With r²SCAN, we obtain for Na₂LaBiSe₄ [P2/m] a theoretical smallest direct gap of 2.186 eV.
With GLLB-SC, we obtain for Sr₂GeO₄ [Fddd] (+1.6% uniaxial strain along [100]) a theoretical smallest direct gap of 7.045 eV.
With MS-PBEl, we obtain for Hf₃GeO₈ [I4̄2m] a theoretical smallest direct gap of 5.102 eV.
Calculations on In₇GaSe₄S₄ [P3m1] (at 1 GPa) with GW (G₀W₀@PBEsol) yield a theoretical smallest direct gap of 1.298 eV.